amorphous Ga-Zn mixed oxide with a molar Ga-to-Zn ratio of 1:1, Zn atom (neighbours O at 1.94, 1.94, 1.96 and 2.06 Å; nearest metal Ga at 2.91 Å; 4.58 Å from the defect) at an O vacancy holding one H (charge 0; as H on metal; the missing O was bonded to 1 Ga and 3 Zn; nearest metals Zn at 1.9 Å, Zn at 2.1 Å, Ga at 2.1 Å, Zn at 3.0 Å and Ga at 3.3 Å); HSE06 on r2SCAN geometries (remark: not checked against measurements; a learned potential made the glass; the structure isn't a minimum in HSE06; it may ionize in a larger cell; the isotropic part lacks core polarization; this form is never the stable one in HSE06); ⁶⁷Zn Fermi contact coupling constant: 34.5 MHz; ⁶⁷Zn hyperfine tensor eigenvalue closest to zero: 34.0 MHz; principal ⁶⁷Zn hyperfine coupling constant of intermediate magnitude: 34.5 MHz; principal value of A(⁶⁷Zn) with the largest magnitude: 34.9 MHz
InGaZnO4 (amorphous, quench rate = 270 K/ps), Zn atom (neighbours O at 1.86, 1.88 and 2.00 Å; nearest metal In at 2.82 Å; 4.59 Å from the defect) at an O vacancy holding one H (charge 0; as H on metal; the missing O was bonded to 1 In and 2 Ga; nearest metals Ga at 1.7 Å, Ga at 1.7 Å, Zn at 2.9 Å, In at 3.4 Å and Zn at 3.5 Å); HSE06 on r2SCAN geometries (remark: not checked against measurements; a learned potential made the glass; the isotropic part lacks core polarization; this form is never the stable one in HSE06); ⁶⁷Zn Fermi contact coupling constant: 95.0 MHz; ⁶⁷Zn hyperfine tensor eigenvalue closest to zero: 83.0 MHz; principal ⁶⁷Zn hyperfine coupling constant of intermediate magnitude: 87.0 MHz; principal value of A(⁶⁷Zn) with the largest magnitude: 114 MHz
amorphous Ga-Zn oxide (Ga:Zn = 1:5), Zn atom (neighbours O at 1.89, 1.94, 1.97 and 2.22 Å; nearest metal Zn at 2.92 Å; 6.52 Å from the defect) at an O vacancy holding one H (charge 0; as H on metal; the missing O was bonded to 2 Ga and 1 Zn; nearest metals Ga at 1.7 Å, Zn at 2.0 Å, Ga at 2.9 Å, Zn at 3.0 Å and Zn at 3.3 Å); HSE06 on r2SCAN geometries (remark: not checked against measurements; a learned potential made the glass; it may ionize in a larger cell; the isotropic part lacks core polarization; this form is never the stable one in HSE06); ⁶⁷Zn Fermi contact coupling constant: 16.2 MHz; ⁶⁷Zn hyperfine tensor eigenvalue closest to zero: 15.6 MHz; principal ⁶⁷Zn hyperfine coupling constant of intermediate magnitude: 15.9 MHz; principal value of A(⁶⁷Zn) with the largest magnitude: 17.0 MHz
amorphous Ga-Zn mixed oxide with a molar Ga-to-Zn ratio of 2:1, Zn atom (neighbours O at 1.88, 1.93 and 1.94 Å; nearest metal Ga at 2.84 Å; 2.52 Å from the defect) at an O vacancy (charge +1; the missing O was bonded to 2 Ga and 1 Zn; nearest metals Ga at 1.9 Å, Zn at 2.5 Å, Zn at 2.9 Å, Ga at 3.2 Å and Ga at 3.5 Å); HSE06 on r2SCAN geometries (remark: not checked against measurements; a learned potential made the glass; the isotropic part lacks core polarization; this form is never the stable one in HSE06); ⁶⁷Zn Fermi contact coupling constant: 27.9 MHz; ⁶⁷Zn hyperfine tensor eigenvalue closest to zero: 24.8 MHz; principal ⁶⁷Zn hyperfine coupling constant of intermediate magnitude: 25.9 MHz; principal value of A(⁶⁷Zn) with the largest magnitude: 32.9 MHz